Calculated properties

We ran r2SCAN meta-GGA on BiNi2Sc2 (P4/mbm) and found that its NN Ni–Ni separation is 2.49 Å, its nearest-neighbour bond length d(Sc–Ni) is 2.68 Å and its nearest-neighbour bond length d(Ni–Bi) is 2.87 Å.
When Bi2CaO4 (Cm) is calculated with r2SCAN meta-GGA, the DOS effective mass m_d* of the conduction band is 3.6 mₑ, the effective density of states in the conduction band at room temperature is 1.7e+20 per cm³, the E_CB2 − E_CB1 is 0.14 eV, the effective mass (holes) is 3.0 mₑ, the density-of-states mass m_d* for holes is 6.1 mₑ and the N_v at room temperature is 3.8e+20 per cm³.
We ran r2SCAN meta-GGA on Ca2In3Sn4 (C2/m) and found that its electric field gradient V_zz at Ca is 1.00 ×10²¹ V/m², its η_Q(Ca) is 0.41, its magnitude of C_Q(Ca) is 0.982 MHz and its highest ν_NQR(Ca) is 0.207 MHz.
We ran r2SCAN meta-GGA on BaAl2O4 (P212121) and found that its nearest-neighbour bond length d(Al–O) is 1.75 Å and its nearest-neighbour bond length d(Ba–O) is 2.74 Å.
We ran r2SCAN meta-GGA on Zn2Gd (Imma) and found that its m(Gd) is 7.26 μB.
When InNiLiF6 (P4_2nm) is calculated with r2SCAN+U, the calculated direct gap E_g^dir is 4.72 eV.
We ran r2SCAN meta-GGA on Li4SiO4 (Cmcm) and found that its nearest-neighbour bond length d(Si–O) is 1.64 Å and its nearest-neighbour bond length d(Li–O) is 1.89 Å.
When NbSrTeO6 (P-31c) is calculated with r2SCAN meta-GGA, the visible light transmission (VLT) through a 10 nm film is 79 %, the spectral width of the hyperbolic regime is 0.35 eV and the average interband dielectric loss factor ε″ over the 800–2500 nm band is 0.19.